Simulation summary

crystal & symmetry & case & theory & remark & result \\
\hline
gas-phase dissociative ionization e⁻ + Ru(allyl)I(CO)2 → Ru(allyl)I(CO)⁺ + CO + 2 e⁻ & - & - & B2GP-PLYP-D3(BJ)//ωB97X-D3(BJ) & not checked against measurements & thermodynamic energy threshold E$_{thr}$ at 0 K 9.44 eV \\
non-crystalline Ga-Zn oxide of metal composition Ga:Zn = 2:1 & - & Ga atom (neighbours O at 1.85, 1.90, 1.94, 1.97 and 2.08 Å; nearest metal Ga at 2.91 Å; 5.39 Å from the defect) at an O vacancy (charge +1; the missing O was bonded to 2 Ga and 2 Zn; nearest metals Ga at 2.2 Å, Ga at 2.3 Å, Zn at 2.4 Å, Zn at 2.6 Å and Ga at 3.5 Å) & r2SCAN & not checked against measurements; a learned potential made the glass; this method's Ga and In couplings were 30 to 70% too small in two measured radicals; the isotropic part lacks core polarization; this form is never the stable one in HSE06 & isotropic hyperfine coupling a$_{iso}$ of gallium-69 46.0 MHz; ⁶⁹Ga principal hyperfine coupling (smallest in magnitude) 44.5 MHz; ⁶⁹Ga hyperfine principal value (intermediate in magnitude) 44.8 MHz; ⁶⁹Ga hyperfine tensor eigenvalue of greatest magnitude 48.6 MHz \\
tetragonal (P42/nmc) phase of HfO$_{2}$ doped with Sc on 6.25% of cation sites, with 1.56% of the O sites vacant for charge compensation & - & on a (001) polar-phase template at -2% epitaxial strain, in its own energetically favored orientation, one Hf$_{30}$Sc$_{2}$O$_{63}$ quasirandom configuration & LDA & not checked against measurements & shortest edge length of the pseudo-cubic unit cell 4.877 Å; intermediate pseudocubic lattice parameter 5.038 Å; pseudocubic long-axis length 5.071 Å \\
non-crystalline In-Zn oxide of metal composition In:Zn = 1:3 & - & O atom (bonded to 4 Zn at 1.86 to 2.08 Å), sample 1, generated by quenching, no defect introduced & LAK on r2SCAN geometries & such values missed their lab check; a learned potential made the glass & ¹⁷O quadrupole coupling constant (C_Q) 2.60 MHz \\
LiF(100) facet & - & reaction Li* + F* + H2(g) → LiH* + HF(g) at a top Li atom (originally bonded to 5 F), cell area 1.18 nm² & ωB97M-V//r2SCAN+rVV10 & not checked against measurements & reaction energy of the ligand uptake step 2.52 eV \\
beta-Si3N4 & P63/m & Al on Si's site next to a vacancy of N, in its lowest form at each charge & r2SCAN & not checked against measurements & lowest principal value of the force dipole tensor at defect charge q = 0 (positive when it dilates the crystal) -3.6 eV; P$_{2}$ (q = 0), elastic dipole tensor eigenvalue with P$_{1}$ ≤ P$_{2}$ ≤ P$_{3}$ (positive for expansion) 0.1 eV; largest principal value of the elastic dipole tensor in charge state 0 (positive for lattice expansion) 3.7 eV \\
gas-phase reaction SiH2Br2 → SiH2Br + Br & - & - & PBE0-D3(BJ) & not checked against measurements & molar reaction enthalpy at 298 K 375.6 kJ mol⁻¹; molar reaction entropy at 298 K, 1 bar 139 J/(mol K) \\
NbC (niobium monocarbide) & No. 225 & vacancy-mediated migration of Al, substituting for Nb, as a complex with a vacant Nb site & PBEsol on r2SCAN geometries & the same calculation in r2SCAN missed its lab check; the ideal crystal is unstable in this method & extrinsic diffusion activation energy (fixed vacancy concentration) 4.95 eV \\
CO adlayer on the Al/Rh-terminated RhAl(110) surface & - & A = 1.01 nm² & RPBE//rev-vdW-DF2 & not checked against measurements & average adsorption energy per adsorbate at a coverage of 1.0 nm⁻² (negative if bound) -1.52 eV; average adsorption energy per adsorbate at a coverage of 4.0 nm⁻² (negative if bound) -1.49 eV; average adsorption energy per adsorbate at a coverage of 5.9 nm⁻² (negative if bound) -1.33 eV; average adsorption energy per adsorbate at a coverage of 7.9 nm⁻² (negative if bound) -1.13 eV; average adsorption energy per adsorbate at a coverage of 9.9 nm⁻² (negative if bound) -0.84 eV; average adsorption energy per adsorbate at a coverage of 11.9 nm⁻² (negative if bound) -0.64 eV \\
reaction CO* → C* + O* on Al/Ni-terminated NiAl(110) precovered with 8.5 CO per nm² & - & A = 0.94 nm² & RPBE//rev-vdW-DF2 & the surface itself rearranges; the barrier may be too high, as the path starts above the reactants' lowest state; the saddle has no imaginary mode on a rigid slab; the saddle is mainly another motion than the bond's breaking & reverse reaction barrier with respect to separately adsorbed products 1.91 eV \\
hydrogenated a-SiCN containing 39 atom % H (Si$_{36}$N$_{22}$C$_{28}$H$_{54}$ supercell) & - & reaction Si-CH3 + HCl → Si-Cl + CH4 of one molecule with one Si-CH3 bond, at one 1.87 Å bond picked for a low transition state and for a low product, with the attacked Si bonded to 2 N and 2 C, and the leaving C to 3 H and 1 Si at angles of 110°, 111° and 113° to the bond & PBE0-D3(BJ) on r2SCAN+rVV10 geometries & the glass is a bond-switching model & calculated gamma-point energy gap of the simulation cell before exposure to the molecule 5.67 eV; calculated band gap E$_{g}$ of the simulation cell (Γ point, pre-reactive complex) 5.69 eV; calculated Γ-point band gap of the product supercell 5.68 eV \\
CdHf$_{2}$ & No. 139 & DFT-r2SCAN optimised crystal structure & r2SCAN+SOC & - & average Fermi velocity 4.62 ×10⁵ m/s \\
Si(CH$_{3}$)$_{2}$F–OSiH$_{3}$ + H$_{3}$O⁺(aq) (Si–O acid hydrolysis, low-k OSG cluster model) & - & 3 additional explicit water molecules, 1 M etchant, associative mechanism & LC-ωPBE-D3(BJ)/SMD//B3LYP-D4 & this method missed its lab check; a structure keeps a stray imaginary mode; probably too high, as the hydronium must stay beside the bond & relative Gibbs energy of the intermediate adduct (25 °C, separated reactants taken as zero) 82.8 kJ mol⁻¹; Gibbs energy at 25 °C of the second transition state, where the silicon–oxygen bond breaks, referenced to infinitely separated reactants 84.1 kJ mol⁻¹ \\
a-InGaZnO (In:Ga:Zn = 1:1:4) & - & Zn atom (neighbours O at 1.90, 1.92 and 1.94 Å; nearest metal Zn at 2.91 Å; 2.16 Å from the defect) at an O vacancy (charge +1; the missing O was bonded to 1 In, 1 Ga and 1 Zn; nearest metals In at 1.9 Å, Zn at 2.2 Å, Ga at 2.8 Å, Zn at 3.1 Å and Zn at 3.3 Å) & HSE06 on r2SCAN geometries & a learned potential made the glass; it may ionize in a larger cell; this form is never the stable one in HSE06 & spin-up minus spin-down s-electron count in the atomic PAW sphere 0.007 electrons; p contribution to the atom's net spin in its projector augmented-wave (PAW) sphere 0.005 electrons; l = 2 spin population in the atom's PAW augmentation sphere 0.004 electrons \\
NbP (niobium phosphide) & No. 109 & freestanding 0.78-nm-diameter nanowire oriented along the [100] direction, 10 atoms per unit cell, composition Nb$_{5}$P$_{5}$ & r2SCAN & - & density of states at the Fermi level 0.455 states/(eV atom) \\
InGaZnO$_{4}$ (IGZO) & No. 10 & substitutional N impurity at the O site (NO), Ga and Zn ordered in rows, charge +1, spin 1, on the O site with 2 Ga and 2 Zn at a mean 1.99 Å, about Cs symmetry, nucleus: Ga with 4 O at 1.87 to 2.19 Å and 1 N at 1.95 Å, 1.95 Å from the atom with the most spin & HSE06 & this charge is never the stable one; the isotropic part lacks core polarization & smallest-magnitude principal value of the ⁶⁹Ga hyperfine tensor -83.1 MHz; intermediate-magnitude principal value of the ⁶⁹Ga hyperfine tensor -85.5 MHz; principal value of A(⁶⁹Ga) with the greatest magnitude -87.5 MHz \\
polar Pca2_1 Hf$_{0.5}$Zr$_{0.5}$O$_{2}$(001) slab between the (110) faces of two tungsten electrodes shorted together & - & 8 cation planes thick, ordered alloy, bcc W strained to fit the film, abrupt single-domain model, polarization counted from cubic fluorite, with W in place of all the outermost cations and 1 O added for each outermost cation at its top interface, at the top electrode & PBEsol with a finer k-mesh on r2SCAN+rVV10 geometries & the same calculation in r2SCAN+rVV10 missed its lab check; includes any change in the interface's bonding & Φ$_{n}$(P away from electrode) − Φ$_{n}$(P toward electrode) 0.85 eV \\
random zinc-blende CdTe0.667Se0.333 alloy & - & - & r2SCAN & - & a-axis lattice parameter 6.413 Å; mean Cd-Se bond length 2.681 Å; mean Cd-Te bond length 2.828 Å \\
gaseous ICl2⁺ & - & singlet, cation of: iodine dichloride & ωB97X-D3(BJ) & - & zero-point vibrational energy 0.063 eV \\
Cu (copper) & No. 225 & Mo_Cu-H_i pair, supercell of 108 sites, pair distance 1.87 Å, 4 shared host neighbours, H with 5 neighbouring Cu & RPBE on rescaled r2SCAN geometries & not checked against measurements & binding energy (positive for attraction) 0.266 eV \\
bare Mo(110) slab & - & reaction MoOF4 → MoF4* + O* at a full inhibitor layer of acetylacetone (enol) (bound by Hacac → C5H7O2* + ½ H2; 3.3 per nm²), supercell area of 1.54 nm² & optB88-vdW//r2SCAN+rVV10 & not checked against measurements & energy change of reaction from isolated reactants to adsorbed products 0.16 eV \\
anatase titania & - & interstitial F (F$_{\mathrm{i}}$) & HSE06 & a lower state may be missing; the host's gap is unsure; the guest may have taken a host atom's site; this method missed its lab check & transition level ε(+1/+2) measured from the VBM 1.02 eV; transition level ε(+1/+2) measured down from the CBM 2.66 eV; transition level ε(-1/+1) measured from the VBM 2.48 eV; transition level ε(-1/+1) measured down from the CBM 1.21 eV \\
Co & P63/mmc & open step along [1-100] on the (0001) surface, unreconstructed, one layer high, from the vicinal (11-28) surface with terraces 4.9 Å wide, mean of two alternating steps & r2SCAN+rVV10 on rescaled PBEsol geometries & such dipoles came out smaller than the few measured ones & step dipole moment per repeat unit (positive when it reduces the work function) 0.368 D \\
polar Pca2₁ phase of Hf$_{0.5}$Zr$_{0.5}$O$_{2}$ with 6.25 cat.% La and compensating vacancies on 1.56% of O sites & - & (001) thin film under +2% epitaxial strain, equal biaxial, one Hf$_{15}$Zr$_{15}$La$_{2}$O$_{63}$ SQS supercell, single-domain, Cartesian 1 along the longest lattice vector of the polar cell, 3 along +P with fluorite as the zero of polarization & r2SCAN+rVV10 & not checked against measurements & out-of-plane d$_{33}$,f of a substrate-clamped film -6.57 pm/V \\
thermal ALD of RuSi on Ru/Si-terminated CsCl-type RuSi(110) from Ru(CO)5, then SiH3N(CH3)2 & - & doses: 10 Pa for 2 s then 100 Pa for 10 s, with 5 s purges & a mean-field microkinetic model on RPBE//rev-vdW-DF2 (worse than guessing on published processes) & this model missed its lab check; growth from the precursor alone may be false; the model has no sink for the precursor's carbon, so any that stays limits growth; saturation is unsure, as dense layers rebuild the surface; unlimited, CVD-like growth from an endless supply of gas, off the film's composition, with solid C favoured & net Ru atom uptake per ALD cycle at 400 °C 2.0 atoms/nm²; net Si atom uptake per ALD cycle at 400 °C 3.0 atoms/nm² \\
gas-phase reaction [Sc(SH)3]2 → 2 Sc(SH)3 & - & - & ωB97M-V//PBE0-D3(BJ) & not checked against measurements & reaction enthalpy for dissociation at 298 K 223.3 kJ mol⁻¹; ΔG (298 K, 1 bar) 158 kJ mol⁻¹; ΔG (500 K, 1 bar) 114 kJ mol⁻¹; ΔG (700 K, 1 bar) 71 kJ mol⁻¹ \\
wurtzite gallium(III) nitride & - & vacancy-B pair (VGa–BGa), charge -1, spin 1, about C1 symmetry, nucleus: Ga with 4 N at 1.93 to 1.99 Å, 1.99 Å from the atom with the most spin & HSE06 & the isotropic part lacks core polarization & Fermi contact term for ⁶⁹Ga -48.9 MHz; b(⁶⁹Ga) (axial hf term, A∥ = a + 2b) -0.87 MHz \\
gaseous TaCl4(NSi2H6) & - & NSi2H6: disilylamido & PBE0-D3(BJ) & - & dipole moment 2.82 D; HOMO energy, E$_{HOMO}$ -8.67 eV; calculated HOMO–LUMO gap 5.42 eV; zero-point energy (ZPE) 163.8 kJ mol⁻¹; standard molar entropy S°_m(298 K) 497 J/(mol K); harmonic vibrational frequency of the most intense IR band 911 cm⁻¹ \\
gaseous RuMeF3⁺ & - & doublet, rearranged, cation of: trifluoro(methyl)ruthenium & PBE0-D3(BJ)//ωB97X-D3(BJ) & a ground state's spin is unsure; lacks the spin-orbit correction & electronic energy difference E(quartet) − E(doublet) -0.02 eV \\
bare RuAl(110) & - & surface Ru atom (bonded to H, 6 Al and 4 Ru; level with the adsorbate-free surface's top heavy atom) beside reacted SiMe3(NHSiMe3) (split into C5H16NSi2 (on Ru) and CH3 (on Ru)), coverage 1.00 per nm² & r2SCAN ΔSCF on r2SCAN+rVV10 geometries & its lab check passed, but had no case like this; other products may be lower & ΔE$_{B}$(Ru 3d5/2) relative to the substrate line -0.15 eV; initial-state contribution to the Ru 3d5/2 core-level shift relative to the substrate peak -0.08 eV; relaxation contribution to the Ru 3d5/2 chemical shift with respect to the substrate peak -0.07 eV \\
4H-SiC(000$\bar{1}$), otherwise H-terminated & - & reaction C2H2(g) → C2H2* (addition to dangling bonds; one C atom bonds to the bare site) at a bare C atom, adjacent C-H group, surface supercell of 0.98 nm² & HSE06-D3(BJ)//r2SCAN+rVV10 with a ωB97M-V cluster correction & not checked against measurements & precursor-state adsorption energy before reaction (negative = bound) -0.25 eV; energy of the product relative to the separated reactants -1.27 eV \\
gas-phase dissociative ionization e⁻ + SnH3(SMe) → SnH3 + SMe⁺ + 2 e⁻ & - & - & CCSD(T)//ωB97X-D3(BJ) & not checked against measurements & thermodynamic energy threshold E$_{thr}$ at 0 K 12.13 eV \\